DFT results

When neutral antisite Sr on the Ba sublattice (SrBa) in BaIPSr (space group R3m, No. 160) (28-atom cell) is calculated with DFT-PBEsol, the theoretical largest gap near EF is 1.379 eV and the theoretical occupied-unoccupied gap is 1.379 eV.